{"formula": "Ba₂ZrTiO₆", "sg": "#225", "xc": "LDA", "volume [Å³/atom]": 13.3}
{"formula": "KNa₅Au₂O₂", "sg": "#139", "xc": "PBE", "volume [Å³/atom]": 21.2}
{"formula": "ZrNb3", "sg": "Cmmm", "xc": "PET-OMAD-S (machine-learned potential)", "volume [Å³/atom]": 18.5}
{"formula": "L12 Fe3Ni", "sg": "Pm-3m", "xc": "PBEsol", "remark": "doubtful", "volume [Å³/atom]": 10.9}